Simulation summary

Formula & Theory & Remark & Segregation energy relative to the most stable site in bulk W (negative = favourable) [eV] \\
\hline
B diffusion along the Σ19 (116)[1-10] symmetric tilt grain boundary in bcc W & RPBE & the same calculation in r2SCAN missed its lab check & -3.75 \\